Relaxed structures from a DFT study of Ca on Ga's site at the perfect basal screw dislocation in GaN (P63mc)

They can include metastable forms and reference structures, such as a clean host or a free molecule. Learned potentials proposed many of the starting structures, and made any amorphous part.

The defect in the dipole's cell (CaGa287N288, charge -1), relaxed in r2SCAN:
576
Lattice="16.6421 -15.5336 1.5917 16.5744 15.5336 -1.592 0 0 12.7345" pbc="T T T"
N 23.267 7.456 -0.702
Ga 10.368 8.071 -0.614
N 12.21 7.443 -0.47
Ga 21.43 8.096 -0.529
N 21.435 10.05 -0.502
Ga 12.214 10.662 -0.474
N 21.436 4.868 -0.435
Ga 12.22 5.496 -0.417
N 17.736 7.458 -0.416
Ga 15.897 8.09 -0.401
N 15.899 10.04 -0.397
Ga 17.737 10.68 -0.398
Ga 21.432 2.9 -0.298
N 15.902 4.866 -0.32
Ga 17.74 5.505 -0.337
N 17.735 12.631 -0.32
Ga 15.895 13.265 -0.289
N 12.202 2.262 -0.187
N 17.724 2.28 -0.154
Ga 15.894 2.917 -0.156
N 15.908 -0.318 0.139
Ga 17.734 0.334 0.121
N 21.475 -0.327 0.187
Ga 12.237 0.317 0.177
N 3.861 2.273 0.211
Ga 29.744 2.91 0.202
N 17.76 -2.906 0.327
Ga 15.926 -2.267 0.298
N 12.244 -2.917 0.385
Ga 21.472 -2.282 0.418
N 10.426 -0.324 0.374
Ga 23.319 0.28 0.426
N 26.035 2.238 0.372
Ga 10.412 -2.268 0.527
N 10.405 -5.494 0.647
Ga 7.608 2.902 0.564
N 7.612 4.85 0.616
Ga 26.052 5.483 0.614
Ga 23.309 -4.869 0.683
N 23.297 -2.931 0.691
Ga 6.701 -4.848 0.928
Ga 24.228 2.881 0.948
N 24.22 4.84 0.942
Ga 24.203 8.087 0.867
N 27.021 -5.52 0.966
N 6.69 -2.892 0.959
Ga 9.443 5.485 0.97
N 9.432 7.433 0.964
Ga 27.034 -2.286 1.099
N 20.501 7.458 1.074
Ga 13.134 8.084 1.13
N 13.14 10.03 1.125
Ga 20.504 10.679 1.107
N 28.87 -2.928 1.225
Ga 4.853 -2.272 1.172
N 9.391 2.247 1.243
N 13.145 4.858 1.199
Ga 20.506 5.503 1.16
N 14.974 7.452 1.191
Ga 18.662 8.091 1.168
N 18.664 10.044 1.184
Ga 14.975 10.674 1.198
N 27.086 -0.345 1.304
Ga 6.644 0.349 1.316
N 20.477 2.269 1.346
N 18.665 4.872 1.259
Ga 14.981 5.502 1.259
N 14.979 12.623 1.289
Ga 18.658 13.267 1.279
N 4.838 -0.32 1.391
Ga 13.134 2.912 1.394
Ga 18.656 2.919 1.412
N 32.54 -0.319 1.469
Ga 1.149 0.327 1.487
Ga 28.874 0.315 1.451
N 14.965 2.272 1.452
N 15.007 -13.263 1.73
N 18.688 -0.315 1.722
Ga 14.99 0.324 1.71
Ga 20.522 0.333 1.728
Ga 18.68 -12.613 1.756
N 13.167 -0.323 1.786
N 28.826 2.264 1.79
Ga 4.795 2.925 1.843
N 18.699 -10.664 1.914
Ga 15.015 -10.032 1.921
N 15.003 -2.91 1.904
Ga 18.694 -2.266 1.905
N 13.182 -10.674 1.985
Ga 20.535 -10.023 2.003
N 15.01 -8.081 1.992
Ga 18.696 -7.439 2.011
N 18.697 -5.49 2
Ga 15.009 -4.859 1.991
N 20.528 -2.904 2.016
Ga 13.168 -2.272 1.951
Ga 9.442 0.318 1.957
N 6.589 2.24 2.027
Ga 26.991 2.903 1.955
N 20.534 -8.078 2.101
Ga 13.169 -7.449 2.057
N 13.171 -5.499 2.07
Ga 20.54 -4.853 2.077
N 24.306 -0.333 2.146
N 9.465 -8.092 2.223
N 9.461 -2.904 2.16
N 26.998 4.853 2.17
Ga 6.663 5.487 2.199
Ga 24.237 -7.456 2.316
N 24.246 -5.509 2.295
Ga 9.472 -4.855 2.251
Ga 24.254 -2.272 2.286
N 7.635 -5.49 2.498
Ga 26.083 -4.869 2.54
Ga 7.639 -2.256 2.541
Ga 23.275 5.479 2.548
N 23.27 7.441 2.475
N 26.079 -2.924 2.645
N 10.386 4.847 2.601
Ga 10.364 8.08 2.57
N 23.202 2.229 2.703
N 12.206 7.446 2.714
Ga 21.433 8.087 2.651
N 21.436 10.043 2.68
Ga 12.208 10.668 2.71
N 3.922 -2.901 2.764
Ga 29.782 -2.273 2.844
N 7.686 -0.313 2.755
Ga 10.375 2.906 2.833
N 21.43 4.874 2.752
Ga 12.218 5.498 2.767
Ga 17.741 5.507 2.845
N 17.736 7.458 2.766
Ga 15.897 8.09 2.783
N 15.9 10.04 2.787
Ga 17.738 10.679 2.785
Ga 26.061 0.311 2.878
Ga 21.411 2.916 2.902
N 15.902 4.866 2.863
N 17.737 12.629 2.863
Ga 15.898 13.265 2.895
N 29.799 -0.326 3.026
Ga 3.903 0.339 3.033
N 12.2 2.262 2.995
N 17.722 2.275 3.026
Ga 15.893 2.915 3.027
N 2.081 -0.317 3.052
Ga 31.616 0.322 3.084
N 17.76 -13.26 3.326
Ga 15.927 -12.619 3.336
N 15.925 -0.316 3.313
Ga 17.759 0.328 3.286
N 21.442 -0.32 3.386
Ga 12.233 0.318 3.36
N 3.862 2.273 3.395
Ga 29.748 2.911 3.389
N 15.94 -10.669 3.5
Ga 17.775 -10.026 3.511
N 17.764 -2.903 3.504
Ga 15.929 -2.267 3.478
N 26.011 2.25 3.542
N 21.463 -10.661 3.595
Ga 12.253 -10.036 3.6
N 17.772 -8.077 3.595
Ga 15.933 -7.442 3.583
N 15.934 -5.493 3.584
Ga 17.773 -4.852 3.582
N 12.241 -2.918 3.568
Ga 21.462 -2.27 3.609
N 10.424 -0.324 3.557
Ga 23.252 0.346 3.554
N 12.241 -8.083 3.655
Ga 21.465 -7.443 3.708
N 21.468 -5.494 3.687
Ga 12.243 -4.866 3.667
Ga 10.411 -2.268 3.71
Ga 7.609 2.903 3.748
Ga 10.399 -7.452 3.801
N 10.404 -5.498 3.828
N 7.612 4.85 3.8
Ga 26.053 5.491 3.799
N 23.301 -8.096 3.885
Ga 23.309 -4.852 3.862
N 23.294 -2.904 3.855
Ga 24.203 8.089 4.045
N 27.013 -5.506 4.147
Ga 6.7 -4.847 4.111
N 6.689 -2.892 4.142
N 24.222 4.859 4.128
N 9.43 7.439 4.146
Ga 24.215 2.904 4.171
Ga 9.443 5.489 4.153
Ga 27.017 -2.267 4.28
Ga 20.5 5.509 4.346
N 20.498 7.462 4.256
Ga 13.132 8.087 4.313
N 13.137 10.034 4.306
Ga 20.504 10.68 4.288
N 28.854 -2.92 4.407
Ga 4.854 -2.271 4.355
N 9.391 2.247 4.427
N 13.143 4.859 4.381
N 18.66 4.874 4.442
Ga 14.979 5.503 4.441
N 14.972 7.453 4.374
Ga 18.66 8.094 4.351
N 18.664 10.045 4.367
Ga 14.973 10.676 4.381
N 27.034 -0.326 4.46
Ga 6.644 0.35 4.499
N 20.463 2.275 4.535
N 14.976 12.624 4.47
Ga 18.66 13.267 4.462
N 4.839 -0.32 4.575
Ga 28.844 0.316 4.627
N 14.962 2.271 4.632
Ga 13.132 2.913 4.577
Ga 18.645 2.921 4.597
N 32.548 -0.319 4.653
Ga 1.154 0.328 4.671
N 15.01 -13.263 4.916
Ga 18.681 -12.613 4.939
N 18.676 -0.315 4.903
Ga 14.99 0.323 4.882
Ga 20.507 0.339 4.929
N 13.166 -0.323 4.963
N 28.817 2.265 4.969
Ga 4.795 2.926 5.027
N 18.699 -10.664 5.097
Ga 15.017 -10.031 5.104
N 15.003 -2.91 5.083
Ga 13.168 -2.272 5.131
Ga 18.689 -2.265 5.089
Ga 9.443 0.318 5.141
Ga 26.983 2.903 5.136
N 13.184 -10.673 5.168
Ga 20.535 -10.023 5.185
N 15.01 -8.081 5.174
Ga 13.169 -7.447 5.239
Ga 18.696 -7.439 5.194
N 18.697 -5.491 5.182
Ga 15.009 -4.858 5.173
N 20.523 -2.903 5.196
N 24.271 -0.305 5.249
N 6.589 2.24 5.211
N 20.533 -8.078 5.283
N 13.171 -5.498 5.253
Ga 20.539 -4.852 5.262
N 9.462 -2.903 5.343
N 9.466 -8.085 5.407
Ga 9.473 -4.854 5.431
N 27 4.857 5.35
Ga 6.664 5.49 5.383
Ga 24.235 -7.448 5.499
N 24.242 -5.498 5.475
Ga 24.238 -2.244 5.459
N 7.635 -5.488 5.678
Ga 26.077 -4.853 5.723
Ga 7.64 -2.256 5.724
Ga 23.268 5.512 5.722
N 23.265 7.466 5.654
N 26.067 -2.907 5.827
N 10.386 4.848 5.784
Ga 10.362 8.086 5.752
Ga 21.428 8.099 5.832
N 3.922 -2.901 5.946
N 7.686 -0.312 5.939
N 23.2 2.252 5.872
N 21.427 4.886 5.936
N 12.204 7.449 5.898
N 17.734 7.46 5.949
N 21.434 10.052 5.863
Ga 12.206 10.671 5.892
Ga 29.777 -2.27 6.024
Ga 10.376 2.906 6.017
N 15.897 4.867 6.045
Ga 12.217 5.5 5.95
Ga 17.735 5.509 6.027
Ga 15.895 8.092 5.965
N 15.899 10.041 5.969
Ga 17.737 10.681 5.968
N 17.736 12.632 6.045
Ga 26.022 0.312 6.069
Ga 21.406 2.924 6.084
Ga 15.897 13.267 6.076
N 2.083 -0.316 6.236
N 29.798 -0.322 6.192
Ga 3.904 0.339 6.216
N 12.202 2.262 6.179
N 17.709 2.278 6.207
Ga 15.885 2.917 6.209
Ga 31.615 0.323 6.259
N 17.762 -13.259 6.51
Ga 15.929 -12.618 6.521
N 15.902 -0.319 6.488
Ga 12.237 0.317 6.542
Ga 17.73 0.329 6.458
N 21.436 -0.313 6.565
N 3.863 2.274 6.578
Ga 29.745 2.914 6.568
N 15.94 -10.669 6.684
Ga 17.775 -10.026 6.695
N 17.757 -2.908 6.683
Ga 15.925 -2.267 6.659
N 10.426 -0.324 6.741
Ga 23.26 0.36 6.735
N 25.999 2.264 6.718
N 21.464 -10.658 6.779
Ga 12.254 -10.033 6.781
N 12.243 -8.08 6.838
N 17.771 -8.079 6.777
Ga 15.932 -7.443 6.766
N 15.931 -5.494 6.767
Ga 12.245 -4.863 6.85
Ga 17.771 -4.854 6.764
N 12.244 -2.916 6.751
Ga 21.455 -2.263 6.793
Ga 21.466 -7.446 6.889
N 21.47 -5.502 6.864
Ga 10.412 -2.268 6.894
Ga 7.609 2.902 6.932
Ga 10.402 -7.442 6.982
N 10.405 -5.49 7.01
Ga 23.304 -4.841 7.042
N 23.283 -2.898 7.027
N 7.612 4.849 6.983
Ga 26.061 5.513 6.975
N 23.303 -8.094 7.068
Ga 24.203 8.09 7.231
N 27.01 -5.499 7.326
Ga 6.701 -4.847 7.295
N 6.69 -2.891 7.326
Ga 24.2 2.974 7.326
N 24.233 4.924 7.286
Ga 9.441 5.49 7.335
N 9.427 7.439 7.326
N 20.495 7.476 7.437
Ga 4.854 -2.272 7.539
Ga 27.015 -2.258 7.461
Ga 20.49 5.526 7.523
Ga 13.133 8.087 7.496
Ga 18.657 8.099 7.534
N 13.139 10.034 7.486
Ga 20.503 10.681 7.474
N 28.854 -2.918 7.587
N 27.074 -0.318 7.614
N 9.392 2.246 7.611
N 13.144 4.858 7.564
N 18.654 4.877 7.622
Ga 14.98 5.503 7.627
N 14.974 7.453 7.558
N 18.661 10.049 7.551
Ga 14.974 10.676 7.563
Ga 18.658 13.268 7.646
Ga 6.645 0.349 7.684
N 20.448 2.274 7.707
N 14.979 12.625 7.652
N 4.84 -0.32 7.759
N 32.545 -0.317 7.833
Ga 28.865 0.322 7.801
N 14.964 2.271 7.82
Ga 13.133 2.912 7.762
Ga 18.638 2.921 7.776
Ga 1.153 0.329 7.853
N 15.007 -13.261 8.098
Ga 18.682 -12.612 8.123
N 13.167 -0.322 8.15
N 18.622 -0.319 8.061
Ga 14.993 0.322 8.07
Ga 20.461 0.324 8.101
N 28.817 2.27 8.151
Ga 4.795 2.926 8.21
N 18.699 -10.662 8.281
Ga 15.016 -10.03 8.288
N 15.005 -2.909 8.269
Ga 13.17 -2.271 8.316
Ga 18.687 -2.263 8.266
N 24.351 -0.308 8.318
Ga 9.444 0.318 8.325
Ga 26.979 2.906 8.307
N 13.183 -10.67 8.35
Ga 20.536 -10.02 8.37
N 15.01 -8.08 8.359
Ga 13.17 -7.446 8.423
Ga 18.693 -7.443 8.377
N 13.171 -5.497 8.437
N 18.689 -5.499 8.366
Ga 15.01 -4.858 8.357
Ga 20.533 -4.868 8.435
N 20.508 -2.939 8.357
N 6.59 2.24 8.395
N 20.534 -8.074 8.468
N 9.463 -2.902 8.527
N 26.995 4.859 8.532
N 9.474 -8.067 8.589
Ga 9.473 -4.853 8.616
Ga 24.236 -2.203 8.622
Ga 6.663 5.49 8.564
Ga 24.233 -7.439 8.682
N 24.238 -5.487 8.658
N 23.267 7.462 8.842
N 7.635 -5.485 8.864
Ga 26.076 -4.845 8.905
Ga 7.64 -2.257 8.908
N 23.228 2.466 8.948
Ga 23.266 5.499 8.902
Ga 10.366 8.078 8.93
N 26.068 -2.902 9.01
N 10.386 4.849 8.967
Ga 21.429 8.094 9.02
N 21.434 10.05 9.048
N 3.921 -2.9 9.13
N 7.687 -0.313 9.123
N 21.409 4.923 9.115
Ga 12.219 5.497 9.134
N 12.208 7.445 9.08
N 17.736 7.46 9.135
Ga 15.896 8.091 9.15
Ga 12.21 10.67 9.073
Ga 29.78 -2.27 9.203
Ga 26.043 0.306 9.192
Ga 10.376 2.906 9.2
Ga 21.414 2.964 9.219
N 15.902 4.865 9.231
Ga 17.74 5.508 9.213
N 15.899 10.041 9.153
Ga 17.736 10.682 9.153
N 17.736 12.632 9.23
Ga 15.896 13.266 9.26
N 2.081 -0.316 9.419
N 29.803 -0.322 9.373
Ga 3.903 0.339 9.4
Ga 31.618 0.324 9.443
N 12.201 2.262 9.364
N 17.72 2.274 9.399
Ga 15.892 2.914 9.397
Ga 17.742 0.322 9.649
N 17.761 -13.259 9.693
Ga 15.928 -12.618 9.703
N 21.204 -0.403 9.707
N 15.909 -0.318 9.681
Ga 12.238 0.317 9.728
Ga 15.928 -2.267 9.845
N 3.862 2.274 9.762
Ga 29.743 2.913 9.752
N 15.939 -10.669 9.867
Ga 17.774 -10.027 9.879
Ga 17.773 -4.853 9.948
N 12.245 -2.915 9.935
N 17.764 -2.905 9.872
N 10.427 -0.324 9.925
N 26.009 2.252 9.904
N 21.464 -10.659 9.963
Ga 12.253 -10.034 9.965
N 12.243 -8.08 10.023
N 17.77 -8.08 9.963
Ga 15.932 -7.442 9.951
N 15.932 -5.493 9.952
Ga 12.246 -4.862 10.034
Ga 21.415 -2.273 9.958
Ga 21.468 -7.436 10.075
N 21.471 -5.487 10.053
Ga 10.413 -2.268 10.078
Ga 7.609 2.903 10.115
N 23.302 -8.093 10.249
Ga 10.405 -7.437 10.167
N 10.406 -5.487 10.196
Ga 23.308 -4.814 10.224
N 23.294 -2.85 10.227
Ca 23.222 0.438 10.154
N 7.612 4.85 10.166
Ga 26.07 5.515 10.164
Ga 24.247 3.003 10.442
Ga 24.202 8.087 10.415
N 27.019 -5.512 10.499
Ga 6.7 -4.848 10.479
N 6.69 -2.892 10.51
N 24.233 4.926 10.499
Ga 9.442 5.489 10.519
N 9.431 7.439 10.51
Ga 27.023 -2.266 10.64
N 20.498 7.472 10.631
Ga 4.854 -2.271 10.723
N 13.145 4.857 10.748
Ga 20.499 5.519 10.718
N 14.974 7.452 10.742
Ga 13.134 8.084 10.679
Ga 18.659 8.097 10.72
N 13.139 10.031 10.671
N 18.662 10.048 10.735
Ga 14.974 10.675 10.747
Ga 20.503 10.68 10.657
N 28.864 -2.92 10.768
N 27.06 -0.322 10.787
N 9.391 2.246 10.794
N 18.662 4.873 10.811
Ga 14.981 5.502 10.81
N 14.979 12.624 10.837
Ga 18.658 13.267 10.83
N 4.839 -0.32 10.942
Ga 6.644 0.35 10.867
N 20.486 2.271 10.885
Ga 13.135 2.911 10.946
N 32.543 -0.318 11.019
Ga 1.151 0.328 11.038
Ga 28.859 0.317 10.976
N 14.965 2.271 11.005
Ga 18.66 2.918 10.96
N 15.007 -13.261 11.281
Ga 18.681 -12.612 11.307
N 13.169 -0.322 11.335
N 18.624 -0.318 11.297
Ga 14.994 0.322 11.258
Ga 20.447 0.317 11.268
N 28.819 2.264 11.335
Ga 4.795 2.926 11.393
N 13.182 -10.671 11.535
N 18.699 -10.663 11.465
Ga 15.015 -10.031 11.472
N 15.01 -8.08 11.543
Ga 15.01 -4.858 11.542
N 15.005 -2.909 11.454
Ga 13.17 -2.271 11.501
Ga 18.685 -2.267 11.46
Ga 9.444 0.318 11.508
Ga 26.98 2.891 11.502
Ga 20.535 -10.021 11.552
N 20.534 -8.075 11.649
Ga 13.169 -7.448 11.609
Ga 18.694 -7.44 11.561
N 13.171 -5.498 11.622
N 18.693 -5.494 11.55
Ga 20.535 -4.859 11.63
N 20.515 -2.918 11.577
N 6.589 2.241 11.578
N 9.462 -2.903 11.711
N 26.996 4.848 11.717
Ga 6.664 5.489 11.748
N 9.473 -8.07 11.773
N 24.245 -5.493 11.836
Ga 9.472 -4.855 11.802
Ga 24.235 -7.446 11.86
Ga 24.299 -2.306 11.878
N 24.48 -0.436 11.897
N 7.634 -5.488 12.049
Ga 26.098 -4.885 12.089
Ga 7.639 -2.256 12.092
Ga 23.271 5.5 12.108
N 26.124 -2.96 12.198
N 23.224 2.193 12.207
N 10.387 4.848 12.15
N 3.921 -2.9 12.314
N 7.686 -0.313 12.307
Ga 29.779 -2.273 12.389
Ga 10.376 2.906 12.383
Ga 26.13 0.275 12.461
N 2.08 -0.316 12.603
N 29.791 -0.323 12.561
Ga 3.902 0.338 12.584
Ga 31.612 0.321 12.628
N 17.76 -13.259 12.876
Ga 15.927 -12.619 12.887
N 15.94 -10.669 13.051
N 21.464 -10.659 13.146
Ga 17.774 -10.026 13.063
N 17.772 -8.078 13.147
Ga 15.932 -7.443 13.135
N 15.932 -5.494 13.136
Ga 17.772 -4.854 13.134
Ga 12.252 -10.038 13.151
N 12.241 -8.084 13.207
N 21.467 -5.502 13.239
Ga 12.245 -4.864 13.218
Ga 21.464 -7.447 13.259
N 23.303 -8.094 13.432
Ga 10.401 -7.446 13.356
